When the reaction Ta-O-H* + ZnEt2 → Ta-O-ZnEt* + C2H6 (next cycle's ligand exchange; following O-H* + TaCl5 → O-TaCl4* + HCl and then O-TaCl4* + H2O → O-TaCl3(OH)* + HCl and then O-TaCl3(OH)* + H2O → O-TaCl2(OH)2* + HCl and then O-TaCl2(OH)2* + H2O → O-TaCl(OH)3* + HCl and then O-TaCl(OH)3* + H2O → O-Ta(OH)4* + HCl; the grafted Ta is bonded to one O and one OH of the surface) on α-cristobalite SiO2(101) with 4.9 single silanols per nm² (1.63 nm² cell) is calculated with transition-state theory on rev-vdW-DF2//r²SCAN+rVV10 (remark: r2SCAN+rVV10 missed its lab check on barriers), the log10 reaction rate (s⁻¹ per free site, from the gas, 1 Torr, 200 °C) is 3.8, the log10 reaction rate (s⁻¹ per free site, from the gas, 1 Torr, 300 °C) is 3.1, the log10 reaction rate (s⁻¹ per free site, from the gas, 1 Torr, 400 °C) is 2.7, the lg(k/s⁻¹) for passage over the barrier from the adsorbed state at 100 °C is 10.0, the lg(k/s⁻¹) for passage over the barrier from the adsorbed state at 200 °C is 10.5 and the lg(k/s⁻¹) for passage over the barrier from the adsorbed state at 300 °C is 10.8.